First-principles data

Compound; Symmetry; Case; Method; Remark; Result
indium monophosphide; -; Sn replacing In, charge state +1, free-carrier scattering neglected, defect concentration 1 × 10²⁰ cm⁻³; HSE06 (partly with r2SCAN force constants) + T-matrix and Boltzmann transport; the same calculation in r2SCAN missed its lab check on dopants that give free carriers; "mean phonon-defect scattering rate from the mass change alone (0.5 THz) 5.4e-05 ns⁻¹; mean phonon-defect scattering rate from the mass change alone (1 THz) 0.0012 ns⁻¹; mean phonon-defect scattering rate from the mass change alone (1.5 THz) 0.013 ns⁻¹; mean phonon-defect scattering rate from the mass change alone (2 THz) 0.12 ns⁻¹; mean phonon-defect scattering rate from the mass change alone (3 THz) 0.14 ns⁻¹"
amorphous InGaZnO4; -; "O atom (bonded to 2 In, 1 Ga and 1 Zn; 3.39 Å from the defect) at interstitial H (charge +1; as a hydroxyl; nearest metals In at 2.5 Å, In at 2.7 Å, In at 2.7 Å, Ga at 2.7 Å and Ga at 2.8 Å)"; HSE06 on r2SCAN geometries; "such values missed their lab check; a learned potential made the glass"; quadrupole coupling C_Q of ¹⁷O 1.69 MHz
the gas-phase reaction CH3C(CH2)CCH → CH2C(CH2)CCH + H; -; -; optB88-vdW//PBE0-D3(BJ); not checked against measurements; reaction enthalpy at 298 K 363.6 kJ/mol
extra Sb atom in OSG (SiCOH) in which one quarter of the bridges are CH2; -; in charge state +3, EF = (E_VBM + E_CBM)/2, averaged over the most favourable site per cell; DD-PBE0 on r2SCAN geometries; "not checked against measurements; the glass is a bond-switching model"; solution energy (against a free Sb atom) 6.22 eV
dissociative attachment of a free electron to MoOClBr (gas phase, products MoClBr⁻ and O); -; -; r2SCAN-D4//ωB97X-D3(BJ); not checked against measurements; thermochemical threshold energy at 0 K 4.33 eV
(101)-oriented alpha-cristobalite SiO2 with 4.9 Q3 Si-OH surface sites per nm²; -; band of the C-H stretch of CH bonded to two C and Hf (5 modes per cell) at the reacting site after the step O-Hf(C5H5)(NMe2)2* → O-HfH(C5H5)(NMe2)* + MeN=CH2 (earlier: HfCp(NMe2)3 binds at O-H and loses NMe2 as HNMe2), 1.6 nm² surface cell; DFT-PBEsol; "not checked against measurements; the product may have lower forms; rough, from few k-points"; infrared intensity (per cell, summed over both in-plane directions) 17 km/mol
the reaction PF2* → PF* + F* on Si-terminated hexagonal MoSi2(10-11); -; -; r2SCAN+rVV10//rev-vdW-DF2; "the same calculation in rev-vdW-DF2 missed its lab check; the surface itself rearranges"; activation barrier from the adsorbed reactant 0.75 eV
intermediate complex in the ligand exchange RuCl4 + BH3 → RuHCl3 + BH2Cl in the gas phase; -; singlet state, after bond formation but before bond cleavage; PBE0-D3(BJ)//ωB97X-D3(BJ); "not checked against measurements; a ground state's spin is unsure"; enthalpy at 298 K relative to the separated reactants -110.6 kJ/mol
COOH adsorbate on Rh(111); -; -; RPBE//rev-vdW-DF2; the same calculation in rev-vdW-DF2 missed its lab check; formation energy (against H2O(g), CH4(g) and H2(g)) 2.01 eV
α-aluminum trifluoride; R-3c, No. 167; interstitial W; DFT-r2SCAN; "the spin is unsure; a lower state may be missing; this charge state isn't settled"; "local moment on the W atom (charge -1, in its PAW sphere) 0.91 μB; local moment on the W atom (charge -2, in its PAW sphere) 1.64 μB"
cubic elemental silicon; Fd-3m, No. 227; Cu interstitial at the 90° Shockley partial dislocation, Burgers vector 1/6⟨112⟩, line along ⟨110⟩, glide plane (111), core structure: glide set, with the single-period reconstruction, one defect per 15.4 Å of line; HSE06 on r2SCAN geometries; not checked against measurements; "most stable charge state (at the core, Fermi level at mid-gap) 1 e; most stable charge state (in the bulk, Fermi level at mid-gap) 1 e; transition level above the bulk valence band (+1/0, at the core) 0.68 eV; transition level above the bulk valence band (0/-1, at the core) 0.92 eV; transition level above the bulk valence band (+1/0, in the bulk) 1.05 eV"
thermal ALD of CoSi2 on Si-terminated CoSi2(111) from Co(iPr-dad)2, then SiCl4, then H2; -; doses: 10 Pa for 2 s then 100 Pa for 10 s then 100 Pa for 10 s, with 5 s purges, iPr-dad: 1,4-diisopropyl-1,4-diazabutadiene; a mean-field microkinetic model on optB88-vdW//rev-vdW-DF2 (worse than guessing on published processes); "this model missed its lab check; growth from the precursor alone may be false; the model has no sink for the precursor's carbon, so any that stays limits growth; no growth of CoSi2, with solid C favoured; that may be false, as this functional puts deposition too far uphill"; "net Co growth per cycle (100 °C) 0.00 atoms/nm²; net Si growth per cycle (100 °C) 0.00 atoms/nm²"
monoclinic hafnium dioxide; P2_1/c, No. 14; Mg replacing Hf, q = -2, without phonon-carrier scattering, orientational average; PBEsol (partly with r2SCAN force constants) + T-matrix and Boltzmann transport; "the same calculation in r2SCAN missed its lab check on dopants that give free carriers; the defect's scattering is probably a little low; the host's anharmonic force constants fit less well than usual"; "lattice thermal conductivity at 300 K (1e17 defects/cm³) 13.1 W/(m K); lattice thermal conductivity at 300 K (1e18 defects/cm³) 13.1 W/(m K); lattice thermal conductivity at 300 K (1e19 defects/cm³) 12.8 W/(m K); lattice thermal conductivity at 300 K (1e20 defects/cm³) 10.9 W/(m K); lattice thermal conductivity at 300 K (1e21 defects/cm³) 5.92 W/(m K)"
amorphous In-Ga-Zn oxide (In:Ga:Zn = 1:3:2); -; "Ga atom (bonded to 3 O and 1 H; to 4 O without the defect; 1.74 Å from the defect) at an O vacancy holding one H (charge +1; as H on metal; the missing O was bonded to 1 In and 2 Ga; nearest metals Ga at 1.9 Å, Ga at 1.9 Å, In at 2.7 Å, Zn at 3.4 Å and In at 3.5 Å)"; HSE06 on r2SCAN geometries; "such values missed their lab check; a learned potential made the glass"; quadrupole coupling C_Q of ⁷¹Ga 28.6 MHz
third intermediate in the aqueous cleavage of the Ge-Ge bond of GeH2(OH)-GeH3 (a cluster model of germanium) by F⁻; -; "3 further explicit waters, etchant at 1 mol/L, associative path; at this point: with the bond broken and a new group on the center"; ωB97M-V/SMD//B3LYP-D4; -; "intrinsic atomic orbital charge on the central Ge 1.20 e; intrinsic atomic orbital charge on the leaving Ge -0.40 e; Ge-F Wiberg bond order (new bond) 0.51"
initially bare Mo(110), after adsorbing 10.7 Br per nm²; -; reaction 1/2 Br2(g) → Br(surface), 0.84 nm² cell; RPBE//r2SCAN+rVV10; r2SCAN+rVV10 missed its lab check; "mean reaction energy (from zero up to this coverage) -1.38 eV; mean reaction energy (from 7.2 per nm² up to this coverage) 0.01 eV"
α-Al2O3 (0001) (hydroxylated, bridging OH: 15.3 nm⁻²); -; "Mo atom (in Cl3MoO; bonded to O and 3 Cl, and to 3 O of the surface) of the adsorbed product of the step O-H* + MoOCl4 → O-MoOCl3* + HCl, adsorbed at a surface density of 0.73 × 10¹⁴ per cm²"; r2SCAN ΔSCF on r2SCAN+rVV10 geometries; "its lab check passed, but had no case like this; its calibration, in a metal, may not carry over; the product may have lower forms; less sure, as electrons probably drifted into a level that the hole pulls down; functionals disagree widely; less sure for a transition metal in a compound"; core-level Mo 3d5/2 binding energy (from the vacuum level of the adsorbate-free surface, calibrated to one measured line) 236.65 eV
scission of surface-bound TiH(NH)F into surface-bound TiHF and NH on the N/Ti termination of TiN(100); -; -; rev-vdW-DF2; the saddle has no imaginary mode on a rigid slab; "Ti-N distance in the transition state (breaking bond) 4.14 Å; net Bader charge on the adsorbate in the transition state -0.61 e; zero-point correction to the forward barrier -0.02 eV"
the gas-phase dissociation MoH(CO)3⁺ → Mo(CO)3 + H⁺; -; -; ωB97M-V//ωB97X-D3(BJ); not checked against measurements; dissociation energy at 0 K 8.21 eV
interstitial O in amorphous Ga2O3; -; at a site where it rests at charge 0 as a peroxide ion, with O bonded to Ga at 1.95 Å, Ga at 2.01 Å, and O bonded to Ga at 2.02 Å, Ga at 2.13 Å, Fermi level at the conduction band minimum, against ½O2; HISS; "a learned potential made the glass; not checked against measurements, and a related check on crystals missed; one site in one model"; "formation energy (charge 0) 1.42 eV; formation energy (charge -2) -2.44 eV"
gallium mononitride; -; defect pair of a vacancy on the N sublattice and P replacing N, charge 0, spin 1/2, about Cs symmetry, nucleus: P with 4 Ga at 2.21 to 2.26 Å, part of the defect, 3.57 Å from the atom with the most spin; DFT-HSE06; the isotropic part lacks core polarization; "isotropic ³¹P hyperfine coupling a -21.1 MHz; axial ³¹P hyperfine coupling b (A∥ = a + 2b) -1.55 MHz"
near-interface oxygen vacancy in a-HfO2/a-Al2O3; -; 0.5 Å from interface 2 in a-HfO2, coordinated by 1 Al and 3 Hf; DFT-r2SCAN; "one site in one model; the same calculation in HSE06 missed its lab check"; effective correlation energy U (charge 0) 1.19 eV
the reaction CH3C(CH2)(O)C(CH2)CH2* + O* → CH3C(CH2)(O)C(CH)CH2* + OH* on Ru(10-11); -; -; harmonic transition-state theory on r2SCAN+rVV10//rev-vdW-DF2; the same calculation in rev-vdW-DF2 missed its lab check on barriers; "log10 of the forward rate constant in s⁻¹ (200 °C, per site at unit coverages) -3.1; log10 of the forward rate constant in s⁻¹ (300 °C, per site at unit coverages) -0.3; log10 of the forward rate constant in s⁻¹ (400 °C, per site at unit coverages) 1.8; log10 of the backward rate constant in s⁻¹ (300 °C, per site at unit coverages) 1.6"
a Si dangling bond (backed by three O) near the interface of SiO2 on Si(001) (model 3); -; 3.6 Å into the amorphous SiO2 from interface 2, total charge 0, reaction: Si• + HF → Si-F + H; DFT-r2SCAN; "one path at one site in one model; the released atom ends up bonded, not free; not checked against measurements"; forward barrier 1.01 eV
gaseous HfEt; -; name: ethylhafnium; ωB97M-V without VV10//ωB97X-D3(BJ); not checked against measurements; mean static electronic polarizability 17.3 Å³
gaseous AlCp; -; name: (cyclopentadienyl)aluminium; r2SCAN-D4//ωB97X-D3(BJ); not checked against measurements; "vertical ionization energy 7.74 eV; adiabatic ionization energy 7.34 eV"
gas-phase bond fission of RuH(CO)2 yielding Ru(CO)2 + H; -; -; PBE0-D3(BJ)//ωB97X-D3(BJ); not checked against measurements; bond dissociation energy at 0 K 2.64 eV
Pca2₁ HfO2 with La on 3.12% and Nb on 3.12% of the cation sites; -; stress-free cell, one SQS of composition Hf30LaNbO64, uniform +P to -P reversal, polar ↔ spacer layers; DFT (LDA); "not checked against measurements; another path to the same state is lower"; switching barrier 121.2 meV per formula unit
CH3N(CH2)CH2CHN(C)CH3(ads) on CoAl(110) with Al/Co termination; -; -; RPBE//rev-vdW-DF2; the same calculation in rev-vdW-DF2 missed its lab check; formation energy (against CH4(g), NH3(g) and H2(g)) 8.67 eV
cubic indium monoarsenide; F-43m, No. 216; stretched along [100], otherwise unconstrained; DFT-r2SCAN; -; "true tensile stress (at 1% tensile strain) 0.52 GPa; true tensile stress (at 2.5% tensile strain) 1.34 GPa; true tensile stress (at 5% tensile strain) 2.80 GPa; true tensile stress (at 7.5% tensile strain) 4.33 GPa; true tensile stress (at 10% tensile strain) 5.93 GPa; true tensile stress (at 12.5% tensile strain) 7.55 GPa"
gallium monoarsenide; -; defect pair of a vacancy on the As sublattice and Si replacing Ga, spin magnetic moments of 1 and 0 μB in charge states +1 and 0, respectively; DD-r2SCAN; one charge is never the lowest (negative U); "transition level above valence band (+1/0) 0.34 eV; transition level below conduction band (+1/0) 1.01 eV"
gas-phase reaction SiH3F → SiH3 + F; -; -; a collision-limit estimate on ωB97M-V//PBE0-D3(BJ); not checked against measurements; "log10 of an upper bound on the high-pressure rate constant in s⁻¹ (200 °C) -52.0; log10 of an upper bound on the high-pressure rate constant in s⁻¹ (300 °C) -39.9; log10 of an upper bound on the high-pressure rate constant in s⁻¹ (400 °C) -31.4"